Calculated properties

Within unimolecular rate theory on ωB97M(2)//PBE0-D3(BJ), gaseous Rh(C2H4)2(acac) (10 Pa in 100 Pa of N2, acac: acetylacetonate) (remark: the same calculation in ωB97M-V missed its lab check on main-group rates) is found to have a log10 of an upper bound on the total one-step unimolecular decomposition rate in s⁻¹ (100 °C) of -7.0, a log10 of an upper bound on the total one-step unimolecular decomposition rate in s⁻¹ (200 °C) of -1.4, a log10 of an upper bound on the total one-step unimolecular decomposition rate in s⁻¹ (300 °C) of 2.2, a log10 of an upper bound on the total one-step unimolecular decomposition rate in s⁻¹ (400 °C) of 4.6 and a temperature at which an upper bound on the total one-step unimolecular decomposition rate reaches 0.01 s⁻¹ of 185 °C.
Within unimolecular rate theory on ωB97M-V//PBE0-D3(BJ), gaseous WBr5 (partial pressure 10 Pa in 100 Pa of N2) (remark: this method missed its lab check on main-group rates; spin-orbit coupling is treated only roughly) is found to have a log10 of an upper bound on the total one-step unimolecular decomposition rate in s⁻¹ (100 °C) of -7.3, a log10 of an upper bound on the total one-step unimolecular decomposition rate in s⁻¹ (200 °C) of -2.6, a log10 of an upper bound on the total one-step unimolecular decomposition rate in s⁻¹ (300 °C) of 0.2, a log10 of an upper bound on the total one-step unimolecular decomposition rate in s⁻¹ (400 °C) of 1.9 and a temperature at which an upper bound on the total one-step unimolecular decomposition rate reaches 0.01 s⁻¹ of 215 °C.
Within unimolecular rate theory on PBE0-D3(BJ), gaseous ZrI4 (partial pressure 10 Pa in 100 Pa of N2) (remark: the same calculation in ωB97M-V missed its lab check on main-group rates) is found to have a log10 of an upper bound on the total one-step unimolecular decomposition rate in s⁻¹ (100 °C) of -28.5, a log10 of an upper bound on the total one-step unimolecular decomposition rate in s⁻¹ (200 °C) of -19.2, a log10 of an upper bound on the total one-step unimolecular decomposition rate in s⁻¹ (300 °C) of -13.4, a log10 of an upper bound on the total one-step unimolecular decomposition rate in s⁻¹ (400 °C) of -9.4 and a temperature at which an upper bound on the total one-step unimolecular decomposition rate reaches 0.01 s⁻¹ of 760 °C.
gaseous PtF5 (partial pressure 10 Pa in 100 Pa of N2) was studied in unimolecular rate theory on CCSD(T)//PBE0-D3(BJ) (remark: the same calculation in ωB97M-V missed its lab check on main-group rates; the program warned about an electronic state; spin-orbit coupling is treated only roughly), where its log10 of an upper bound on the total one-step unimolecular decomposition rate in s⁻¹ (100 °C) equals -5.6, its log10 of an upper bound on the total one-step unimolecular decomposition rate in s⁻¹ (200 °C) equals -1.7, its log10 of an upper bound on the total one-step unimolecular decomposition rate in s⁻¹ (300 °C) equals 0.7, its log10 of an upper bound on the total one-step unimolecular decomposition rate in s⁻¹ (400 °C) equals 2.3 and its temperature at which an upper bound on the total one-step unimolecular decomposition rate reaches 0.01 s⁻¹ equals 190 °C.
gaseous Hf(N(CH3)2)3Cp (10 Pa in 100 Pa of N2) was studied in unimolecular rate theory on r2SCAN-D4//PBE0-D3(BJ) (remark: the same calculation in ωB97M-V missed its lab check on main-group rates), where its log10 of an upper bound on the total one-step unimolecular decomposition rate in s⁻¹ (100 °C) equals -11.9, its log10 of an upper bound on the total one-step unimolecular decomposition rate in s⁻¹ (200 °C) equals -5.4, its log10 of an upper bound on the total one-step unimolecular decomposition rate in s⁻¹ (300 °C) equals -1.2, its log10 of an upper bound on the total one-step unimolecular decomposition rate in s⁻¹ (400 °C) equals 1.8 and its temperature at which an upper bound on the total one-step unimolecular decomposition rate reaches 0.01 s⁻¹ equals 280 °C.
gaseous MoOCl (partial pressure 10 Pa in 100 Pa of N2) was studied in unimolecular rate theory on ωB97M-V//PBE0-D3(BJ) (remark: this method missed its lab check on main-group rates), where its log10 of an upper bound on the total one-step unimolecular decomposition rate in s⁻¹ (100 °C) equals -54.8, its log10 of an upper bound on the total one-step unimolecular decomposition rate in s⁻¹ (200 °C) equals -41.2, its log10 of an upper bound on the total one-step unimolecular decomposition rate in s⁻¹ (300 °C) equals -32.3 and its log10 of an upper bound on the total one-step unimolecular decomposition rate in s⁻¹ (400 °C) equals -26.2.
Within unimolecular rate theory on CCSD(T)//PBE0-D3(BJ), gaseous BBr3 (partial pressure 10 Pa in 100 Pa of N2) (remark: the same calculation in ωB97M-V missed its lab check on main-group rates) is found to have a log10 of an upper bound on the total one-step unimolecular decomposition rate in s⁻¹ (100 °C) of -43.2, a log10 of an upper bound on the total one-step unimolecular decomposition rate in s⁻¹ (200 °C) of -31.4, a log10 of an upper bound on the total one-step unimolecular decomposition rate in s⁻¹ (300 °C) of -23.8 and a log10 of an upper bound on the total one-step unimolecular decomposition rate in s⁻¹ (400 °C) of -18.5.
Within unimolecular rate theory on ωB97M(2)//PBE0-D3(BJ), gaseous Ru(Me-amd)2(CO)2 (10 Pa in 100 Pa of N2, Me-amd: N,N'-dimethylacetamidinate) (remark: the same calculation in ωB97M-V missed its lab check on main-group rates) is found to have a log10 of an upper bound on the total one-step unimolecular decomposition rate in s⁻¹ (100 °C) of -6.2, a log10 of an upper bound on the total one-step unimolecular decomposition rate in s⁻¹ (200 °C) of -0.9, a log10 of an upper bound on the total one-step unimolecular decomposition rate in s⁻¹ (300 °C) of 2.6, a log10 of an upper bound on the total one-step unimolecular decomposition rate in s⁻¹ (400 °C) of 4.9 and a temperature at which an upper bound on the total one-step unimolecular decomposition rate reaches 0.01 s⁻¹ of 175 °C.
gaseous MeCpH (10 Pa in 100 Pa of N2, MeCpH: 1-methylcyclopentadiene) was studied in unimolecular rate theory on r2SCAN-D4//PBE0-D3(BJ) (remark: the same calculation in ωB97M-V missed its lab check on main-group rates; faster routes may be missing), where its log10 of an upper bound on the total one-step unimolecular decomposition rate in s⁻¹ (100 °C) equals -27.1, its log10 of an upper bound on the total one-step unimolecular decomposition rate in s⁻¹ (200 °C) equals -17.7, its log10 of an upper bound on the total one-step unimolecular decomposition rate in s⁻¹ (300 °C) equals -11.6, its log10 of an upper bound on the total one-step unimolecular decomposition rate in s⁻¹ (400 °C) equals -7.3 and its temperature at which an upper bound on the total one-step unimolecular decomposition rate reaches 0.01 s⁻¹ equals 585 °C.
gaseous POF3 (10 Pa in 100 Pa of N2) was studied in unimolecular rate theory on ωB97M(2)//PBE0-D3(BJ) (remark: the same calculation in ωB97M-V missed its lab check on main-group rates; the fastest channel needs a change of spin, so may be far slower), where its log10 of an upper bound on the total one-step unimolecular decomposition rate in s⁻¹ (100 °C) equals -57.9, its log10 of an upper bound on the total one-step unimolecular decomposition rate in s⁻¹ (200 °C) equals -42.4, its log10 of an upper bound on the total one-step unimolecular decomposition rate in s⁻¹ (300 °C) equals -32.4 and its log10 of an upper bound on the total one-step unimolecular decomposition rate in s⁻¹ (400 °C) equals -25.4.
gaseous WH2Cp2 (10 Pa in 100 Pa of N2) was studied in unimolecular rate theory on CCSD(T)//PBE0-D3(BJ) (remark: the same calculation in ωB97M-V missed its lab check on main-group rates; the fastest channel needs a change of spin, so may be far slower), where its log10 of an upper bound on the total one-step unimolecular decomposition rate in s⁻¹ (100 °C) equals -6.8, its log10 of an upper bound on the total one-step unimolecular decomposition rate in s⁻¹ (200 °C) equals -1.4, its log10 of an upper bound on the total one-step unimolecular decomposition rate in s⁻¹ (300 °C) equals 2.0, its log10 of an upper bound on the total one-step unimolecular decomposition rate in s⁻¹ (400 °C) equals 4.4 and its temperature at which an upper bound on the total one-step unimolecular decomposition rate reaches 0.01 s⁻¹ equals 185 °C.
Within unimolecular rate theory on ωB97M-V//PBE0-D3(BJ), gaseous CH3C(CH2)NC(CH3)NCCH2 (partial pressure 10 Pa in 100 Pa of N2) (remark: this method missed its lab check on main-group rates; faster routes may be missing) is found to have a log10 of an upper bound on the total one-step unimolecular decomposition rate in s⁻¹ (100 °C) of -14.1, a log10 of an upper bound on the total one-step unimolecular decomposition rate in s⁻¹ (200 °C) of -6.9, a log10 of an upper bound on the total one-step unimolecular decomposition rate in s⁻¹ (300 °C) of -2.3, a log10 of an upper bound on the total one-step unimolecular decomposition rate in s⁻¹ (400 °C) of 1.0 and a temperature at which an upper bound on the total one-step unimolecular decomposition rate reaches 0.01 s⁻¹ of 305 °C.